Computed values

* hydroxylated m-HfO$_{2}$($\bar{1}$11) surface (OH coverage: 2.3 nm⁻² terminal, 2.3 nm⁻² bridging), band of the bend of CH bonded to two C and Ru (the 6th highest in wavenumber of 6 such; 5 modes per cell) at the reacting site after the step O-H* + RuCp2 → O-Ru(C5H5)* + CpH, 1.3 nm² per periodic cell: rev-vdW-DF2 (remark: such values missed their lab check in r2SCAN+rVV10; the product may have lower forms) intensity-weighted band centre (harmonic) 828 cm^-1
* excess sulfur atom in a-Ti$_{35}$Al$_{15}$N$_{50}$, in one cell, at the highest saddle of the easiest endless path, with nearby atoms Ti 2.33, Ti 2.41, Ti 2.43, Ti 2.60, N 2.61, N 2.66, Ti 2.96 Å away: r²SCAN (remark: a learned potential made the glass; no mode is imaginary here, as the unstable one also moves the host) vibrational frequency ν$_{min}$ of S (lowest of 3 modes, fixed host) 207 cm^-1, frequency of the second-lowest of the three sulfur vibrational modes with the host held fixed 331 cm^-1, wavenumber of the highest of three localised sulfur modes in a rigid host 362 cm^-1
* Ge(100)-p(2×2) (clean, buckled dimers), C atom (in CH3; bonded to 3 H, and to Ge of the surface; one of 2 alike) of the adsorbed product of the step AlMe2* → AlMe* + Me* (earlier: AlMe3 monomer dissociates at its bond to Me), adsorbed at a surface density of 0.78 × 10¹⁴ per cm²: r2SCAN+rVV10 (remark: the product may have lower forms) C-H bond distance 1.09 angstrom, C–Ge(surf) bond length 1.97 angstrom, vertical distance above the highest heavy atom of the adsorbate-free surface 1.4 angstrom
* wurtzite beryllium oxide (P6$_{3}$mc), arsenic dopant on an oxygen site, neutral spin-1/2 center, direction-averaged: HSE06 (partly with r2SCAN force constants) + T-matrix and Boltzmann transport (remark: the same calculation in r2SCAN missed its lab check; leaves out scattering by the defect's spin or reorientation; from a small supercell, whose images affect the defect strongly) critical defect density n$_{c}$ for a 10% loss of lattice thermal conductivity (LTC) at room temperature 3.7e+18 cm^-3, critical defect density n$_{c}$ for a 50% loss of lattice thermal conductivity (LTC) at room temperature 4.3e+19 cm^-3